We ran r2SCAN on r2SCAN+rVV10 geometries on intact adsorbed N2H4 on bare Rh(111) slab (surface coverage 1.01 nm⁻²) and found that its work function with the adsorbate is 3.61 eV.

When intact adsorbed pyridine on 0.25 ML O(hcp)/Ru(0001)-(2×2) (surface coverage 0.99 nm⁻²) is calculated with r2SCAN on r2SCAN+rVV10 geometries, the work function with the adsorbate is 3.83 eV.

We ran r2SCAN on r2SCAN+rVV10 geometries on reacted CoCp2 (split into C10H8Co (on Ru) and 2 × H (on Ru)) on bare RuAl(110) surface (surface coverage 1.00 nm⁻²) (remark: other products may be lower) and found that its work function with the adsorbate is 3.19 eV.

We ran r2SCAN on r2SCAN+rVV10 geometries on reacted Si2Cl6 (split into Cl4Si2 (on O) and 2 × Cl (on Mo)) on (110) surface of molybdenum with a 2×1 superstructure of oxygen in threefold hollows at half-monolayer coverage (surface coverage 0.89 nm⁻²) (remark: other products may be lower) and found that its work function with the adsorbate is 4.73 eV.

When reacted CF (split into C (on Si) and F (on Si)) on adsorbate-free CoSi₂(111) cut to expose an intact Si-Co-Si sandwich layer (surface coverage 0.91 nm⁻²) is calculated with r2SCAN on r2SCAN+rVV10 geometries (remark: other products may be lower), the work function with the adsorbate is 5.29 eV.

We ran r2SCAN on r2SCAN+rVV10 geometries on intact adsorbed pyridine on Ir(111)-(2×2) with 0.25 ML of O in fcc sites (surface coverage 0.98 nm⁻²) (remark: at best metastable, as a reacted form is lower) and found that its work function with the adsorbate is 4.18 eV.

When reacted HBr (split into Br (on W) and H (on W)) on bare W(110) (coverage 0.88 per nm²) is calculated with r2SCAN on r2SCAN+rVV10 geometries (remark: other products may be lower), the work function with the adsorbate is 4.69 eV.

When intact adsorbed N2 on bare NiSi (010) substrate (Pnma axes, b < a, c) (surface coverage 0.89 nm⁻²) is calculated with r2SCAN on r2SCAN+rVV10 geometries (remark: the thin slab distorts; the surface is metastable, as it has a lower form), the work function with the adsorbate is 4.70 eV.

When the adsorbed product of the step Mo(CO)6 → Mo(CO)5* + CO* on bare Cu(111) slab (surface coverage 1.14 nm⁻²) is calculated with r2SCAN on r2SCAN+rVV10 geometries (remark: the product may have lower forms), the work function with the adsorbate is 5.28 eV.

We ran r2SCAN on r2SCAN+rVV10 geometries on reacted EtCOOH (split into C3H5O2 (on Ti) and H (on Ti)) on bare TiN(100) surface (surface coverage 0.86 nm⁻²) (remark: other products may be lower) and found that its work function with the adsorbate is 3.21 eV.